Au₅In (#10) by BEEF-vdW => density of states within about 0.2 eV of the Fermi level 0.297 states/eV per atom
SrMnCdP (#129), keeping the SrMnZnP lattice by r2SCAN => density of states within about 0.2 eV of the Fermi level 0.547 states/eV per atom, spin polarisation near the Fermi level -21.89 %, largest spin moment on one atom 2.092 μB
SrVNiAs₂ (#119) by rMS-RPBEl => density of states within about 0.2 eV of the Fermi level 0.421 states/eV per atom, spin polarisation near the Fermi level 38.58 %, largest spin moment on one atom 1.462 μB
MoAu₅ (#65) by PBEsol+SOC (remark: not the ground state) => density of states within about 0.2 eV of the Fermi level 0.777 states/eV per atom, largest spin moment on one atom 1.577 μB, largest orbital moment on one atom, in size 0.032 μB
CsHg₄Bi₃ (#123) by LAK (remark: doubtful) => density of states within about 0.2 eV of the Fermi level 0.451 states/eV per atom
CaPdSi₃ (#65), keeping the CaNiSi₃ lattice by r2SCAN => density of states within about 0.2 eV of the Fermi level 0.308 states/eV per atom
FeNi₆Cu (#123) by PBEsol => density of states within about 0.2 eV of the Fermi level 0.942 states/eV per atom, spin polarisation near the Fermi level -65.00 %, largest spin moment on one atom 2.723 μB, magnetocrystalline anisotropy (positive for an easy axis) -0.004 meV/atom, magnetocrystalline anisotropy per volume (positive for an easy axis) -0.065 MJ/m³, orbital moment of the most magnetic element 0.055 μB
Ti₅Fe₄Au (#123) by r²SCAN+rVV10 => density of states within about 0.2 eV of the Fermi level 0.423 states/eV per atom
RuPt₂PdSi₄ (#6) by BLYP => density of states within about 0.2 eV of the Fermi level 0.262 states/eV per atom
1T-TaS₂ by rev-vdW-DF2 => density of states within about 0.2 eV of the Fermi level 0.493 states/eV per atom, mean Fermi velocity 5.329 10⁵ m/s
TiSb₃P (#6), +2% axial strain in the [010] direction by r2SCAN => density of states within about 0.2 eV of the Fermi level 0.624 states/eV per atom, uniaxial stress, positive in tension 0.964 GPa
RuCu₈ (#139) by MGGAC => density of states within about 0.2 eV of the Fermi level 0.621 states/eV per atom
TaMnPd₆ (#123), at a pressure of 5 GPa by HSE06 => density of states within about 0.2 eV of the Fermi level 0.198 states/eV per atom, spin polarisation near the Fermi level 17.93 %, largest spin moment on one atom 4.469 μB
Fe₂Pt (#164), at a pressure of 20 GPa by optB86b-vdW => density of states within about 0.2 eV of the Fermi level 1.204 states/eV per atom, spin polarisation near the Fermi level -67.44 %, largest spin moment on one atom 2.662 μB
Pt₂In₃ (#164), -1.5% axial strain in the [0001] direction by optB86b-vdW => density of states within about 0.2 eV of the Fermi level 0.257 states/eV per atom
Cu3AsS4 (P-43m), +2% uniaxial strain along [001] by AM05 => density of states within about 0.2 eV of the Fermi level 0.299 states/eV per atom